Computed values

Calculations on the neutral B vacancy in sodium orthothioborate (Na₃BS₃) (C2/c, no. 15) (28-atom host supercell, chemical potentials taken from the elemental phases) with r2SCAN+rVV10 yield a formation energy of 3.05 eV.

With DFT-r2SCAN, we obtain for Cs₂Po₅(001) surface (C2/m, no. 12) (film 15.9 angstroms in thickness) an electron affinity of 3.10 eV.